Simulation summary

Formula  Symmetry  System  Method  Remark  Result
the reaction TiCpCl3(g) + 15/2 [AlH(CH3)2]2(g) → Al3Ti(s) + AlCp(g) + 10 Al(CH3)3(g) + AlCl3(g) + 15/2 H2(g)  -  -  r2SCAN+rVV10//rev-vdW-DF2  this method missed its lab check, putting depositions too far uphill  electronic energy of reaction 6.80 eV; free energy change of the reaction at 200 °C, 1 bar of each gas -1.21 eV; free energy change of the reaction at 300 °C, 1 bar of each gas -2.73 eV; free energy change of the reaction at 400 °C, 1 bar of each gas -4.24 eV
the reaction cyclo[CH(SiCl)CHCHCHCH]* → (Cp)* + SiCl* on Si-terminated IrSi(011) (axes b < a < c)  -  -  harmonic transition-state theory on RPBE//rev-vdW-DF2  -  log10 kf(200 °C) in s⁻¹ 7.4; log10 kf(300 °C) in s⁻¹ 8.4; log10 kf(400 °C) in s⁻¹ 9.2; 300 °C reverse rate constant per site at unit coverages, log10(k/s⁻¹) 5.8
amorphous SiO2 with 4.1×10¹⁴ OH/cm²  -  reaction O-H* + TiBr4 → O-TiBr3* + HBr, lateral cell area 1.45 nm², under 10 Pa of gas  transition-state theory on optB88-vdW//r2SCAN+rVV10  r2SCAN+rVV10 missed its lab check on sticking probabilities; a higher saddle may lie on the way; a lower path may exist; one patch of a glass that a learned potential made; the adsorbed and transition states count from slightly different forms of the surface; the slab has a lower form  activation energy for reaction out of the adsorbed state from the Arrhenius equation at 250 °C 0.43 eV; log10 of the first-order rate constant for reaction of the adsorbed species, in s⁻¹, at 250 °C 8.4
splitting of Si(CH3)2F–OSiH3 (a cluster mimicking low-k organosilica) at the Si–O bond by OH⁻ under aqueous conditions  -  plus 3 explicit H2O, etchant conc. 1 M, proceeding associatively  r2SCAN-D4/SMD//B3LYP-D4  this method missed its lab check  Δ‡G at 25 °C (greatest increase from the reactants or any preceding local minimum) 46.5 kJ mol⁻¹; decadic logarithm of the Eyring–Polanyi rate per bond in s⁻¹ at 25 °C with etchant at 1 mol dm⁻³ 4.6
a-InGaZnO (In:Ga:Zn = 2:1:1) with one O atom replaced by N  -  at EF = E_CBM, against ½N2 and ½O2  r2SCAN meta-GGA  a learned potential made the glass; not checked against measurements, and a related check on crystals missed  σ(E_f) over sites, q = +1 0.38 eV; σ(E_f) over sites, q = -1 0.25 eV
Zr2Al2O7 (amorphous)  -  reaction Al-O + NH3 → Al-NH2 + H-O of one molecule with one Al-O bond, at one 1.85 Å bond picked as typical, with the attacked Al bonded to 6 O, and the leaving O to 2 Al and 1 Zr at angles of 111° and 114° to the bond, before the molecule comes  r2SCAN+rVV10  a learned potential made the glass  net charge on the attacked Al by Bader partitioning 2.52 e; Bader effective charge of the departing O atom -1.57 e
clean (101) surface of TiO2 (anatase, I4_1/amd)  -  etch step COF2(g) → COF (on 1 O and 1 Ti) + F (on 1 Ti) (COF2 breaking its C-F bond), 1.16 nm² surface cell  rev-vdW-DF2//r2SCAN+rVV10  not checked against measurements; the path starts from an adduct; the saddle covers only a later part of the step  intrinsic activation barrier (referenced to the adsorbed reactants) 0.29 eV; barrier height relative to the separated reactants -0.23 eV; Ea,overall (largest value of later-state energy minus earlier-state energy) 0.29 eV
Al2O3(0001) (α phase, clean surface)  -  C atom (in CHO2; bonded to H and 2 O) of reacted HCOOH (split into CHO2 (on Al) and H (on O)), θ = 0.73 nm⁻²  r2SCAN on r2SCAN+rVV10 geometries  other products may be lower  Bader charge on C in the ground state 1.68 e
non-crystalline InGaZnO4 formed by cooling at 3 kelvin per picosecond  -  24 Zn atoms, quenched sample no. 1, free of defects  LAK on r2SCAN geometries  such values missed their lab check; a learned potential made the glass  overall mean magnitude of the ⁶⁷Zn NMR quadrupolar coupling C_Q 21.3 MHz; average magnitude of C_Q(⁶⁷Zn) for the 18 Zn atoms bonded to 4 O 22.2 MHz; average magnitude of C_Q(⁶⁷Zn) for the 6 Zn atoms bonded to 5 O 18.7 MHz
a-In-Ga-Zn-O (In:Ga:Zn = 5:1:3) containing an H_i defect  -  -  r2SCAN meta-GGA  a learned potential made the glass; the activation energy is too high, to judge by measurements  standard deviation among samples of the long-range migration barrier measured from the deepest site, charge +1 0.21 eV
gas-phase ion-pair formation e⁻ + SiCl3(NHtBu) → SiCl3⁻ + NHtBu⁺ (rearranged) + e⁻  -  -  r2SCAN-D4//ωB97X-D3(BJ)  not checked against measurements  0 K thermochemical threshold energy 6.47 eV
SiH2F* dissociation to SiHF* + H* at the (111) surface of molybdenum  -  -  RPBE//rev-vdW-DF2  not checked against measurements  energy change of the surface reaction, each species adsorbed on its own -0.15 eV
the gas-phase reaction Ga(NMe2)3 + H2O → Ga(NMe2)2(OH) + HNMe2  -  -  r2SCAN-D4//PBE0-D3(BJ)  not checked against measurements  enthalpy change of the reaction at 298 K -24.9 kJ mol⁻¹
gas-phase reaction VCl3(NiPr2) → VCl3 + NiPr2  -  -  CCSD(T)//PBE0-D3(BJ)  not checked against measurements; the program warned about an electronic state  DH_298 (bond dissociation enthalpy) 318.7 kJ mol⁻¹
gas-phase reaction TaO(NEt2)3 → TaO(NEt2)2 + NEt2  -  -  a collision-limit estimate on ωB97M(2)//PBE0-D3(BJ)  not checked against measurements  log10 k∞ (s⁻¹), upper bound, 200 °C -22.0; log10 k∞ (s⁻¹), upper bound, 300 °C -14.5; log10 k∞ (s⁻¹), upper bound, 400 °C -9.2
the reaction Ir(Me-amd)(CO)2* → Ir(CO)2* + Me-amd* on Ir(111)  -  Me-amd: N,N'-dimethylacetamidinate  harmonic transition-state theory on RPBE//rev-vdW-DF2  DFT didn't follow the whole path  log10 kf(200 °C) in s⁻¹ 1.7; log10 kf(300 °C) in s⁻¹ 3.2; log10 kf(400 °C) in s⁻¹ 4.3; 300 °C reverse rate constant per site at unit coverages, log10(k/s⁻¹) 3.6; common logarithm of the reaction probability per molecule striking the surface from the gas at 300 °C -3.3
amorphous phase of In-Ga-Zn-O with 5:1:6 cation stoichiometry  -  Zn atom (neighbours O at 1.90, 1.92 and 1.92 Å; nearest metal In at 2.73 Å; 1.96 Å from the defect) at an O vacancy (charge +1; the missing O was bonded to 2 In and 2 Zn; nearest metals Zn at 2.0 Å, In at 2.0 Å, In at 2.1 Å, Zn at 2.2 Å and Zn at 3.1 Å)  r2SCAN meta-GGA  not checked against measurements; a learned potential made the glass; it may ionize in a larger cell; the isotropic part lacks core polarization; this form is never the stable one in HSE06  ⁶⁷Zn Fermi contact coupling constant 157 MHz; smallest-magnitude principal value of the ⁶⁷Zn hyperfine tensor 147 MHz; intermediate-magnitude principal value of the ⁶⁷Zn hyperfine tensor 148 MHz; largest-magnitude ⁶⁷Zn A-tensor principal component 175 MHz
zinc-blende InP  -  Mo_{In} center, defect charge +1, spin magnetic moment 2 μB  DFT (PBEsol)  -  Mo–P distance to the 4 nearest P neighbors 2.36 angstrom; Mo–P stretching force constant for the 4 nearest P neighbors 8.6 eV/Å²
the reaction Ru(tmm)(CO)3* → Ru(CH2C(CH)CH2)(CO)3* + H* on Ru(10-15)  -  tmm: trimethylenemethane  harmonic transition-state theory on RPBE//rev-vdW-DF2  it probably has a faster way to split  log10 kf(200 °C) in s⁻¹ 6.1; log10 kf(300 °C) in s⁻¹ 7.4; log10 kf(400 °C) in s⁻¹ 8.3; 300 °C reverse rate constant per site at unit coverages, log10(k/s⁻¹) -0.2; common logarithm of the reaction probability per molecule striking the surface from the gas at 300 °C 0.0
hydroxylated wurtzite ZnO(0001) (5.6 bridging OH/nm²)  -  surface Zn atom (bonded to 3 O, and to O of the adsorbate; 1.3 Å below the adsorbate-free surface's top heavy atom; Zn-O 1.96 to 2.00 Å, Zn-adsorbate O 1.93 Å) beside intact adsorbed acetic acid, θ = 0.92 nm⁻²  r2SCAN ΔSCF on r2SCAN+rVV10 geometries  the slab has an unscreened polarization field; the slab's own field lowers the top's lines by roughly 0.2 eV against the substrate's; at best metastable, as a reacted form is lower; a bond of the surface opens  binding energy offset of the zinc 2p3/2 photoemission peak from the substrate's own peak -0.18 eV; Zn 2p3/2 BE shift from the substrate line (initial-state part only) -0.34 eV
otherwise H-terminated 4H-SiC(000-1) with bilayer steps  -  reaction SiCl3CH3(g) → SiCl2CH3* + Cl* (dissociative adsorption; SiCl2CH3 goes to the C atom and Cl to the Si atom) at an atom of a step's edge and a top atom bonded to it (bare Si and bare C), 2.62 nm² surface cell  transition-state theory on r2SCAN+rVV10  this method missed its lab check on barriers  log₁₀ of the rate of crossing the barrier from the gas, per free site, in s⁻¹, at p = 1 Torr and T = 1100 °C 1.7; log₁₀ of the rate of crossing the barrier from the gas, per free site, in s⁻¹, at p = 1 Torr and T = 1350 °C 1.6; log₁₀ of the rate of crossing the barrier from the gas, per free site, in s⁻¹, at p = 1 Torr and T = 1600 °C 1.6; common logarithm of the rate constant in s⁻¹ for the adsorbed reactant to cross the barrier at 1100 °C 10.9; common logarithm of the rate constant in s⁻¹ for the adsorbed reactant to cross the barrier at 1350 °C 11.1; common logarithm of the rate constant in s⁻¹ for the adsorbed reactant to cross the barrier at 1600 °C 11.1
amorphous In-Ga-Zn oxide (In:Ga:Zn = 3:1:2)  -  O atom (bonded to 4 In; 2.60 Å from the defect) at an O vacancy holding two H (charge +2; as one H on metal and a hydroxyl; the missing O was bonded to 4 In; nearest metals In at 2.0 Å, In at 2.2 Å, In at 2.3 Å, In at 2.5 Å and Ga at 3.5 Å)  r2SCAN meta-GGA  not checked against measurements; a learned potential made the glass; includes a lasting rearrangement of the glass; without the cell's charged background, about 0.2 eV higher per unit of positive charge; with the core hole its sign may differ  O 1s XPS binding energy shift (initial-state approximation) referenced to the mean of all O sites in the defect-free film 0.92 eV; defect-induced initial-state shift in the O 1s binding energy of the same atom 0.34 eV
C  Fd-3m  interstitial Cl, charge +1, no free-carrier scattering  r2SCAN + T-matrix and Boltzmann transport  this method missed its lab check on dopants that give free carriers  n_defect for a 10% reduction in κL at 300 K 1.2e+18 per cm³; n_defect for a 50% reduction in κL at 300 K 1.5e+19 per cm³
Hf2Si  I4/mcm  Hf on Si's site paired with interstitial Si, lowest such form found  PBEsol + dilute-defect thermodynamics  not checked against measurements  effective formation energy at 300 °C in the stoichiometric crystal 7.19 eV; Arrhenius formation energy at 300 °C in Hf-rich material (0.2 at.% excess Hf) 6.04 eV; Arrhenius formation energy at 300 °C in Si-rich material (0.2 at.% excess Si) 8.05 eV